Calculated properties

At the r2SCAN level, GeNb3O24P6 (R3) shows an elastic constant (C15) of -1.9 GPa.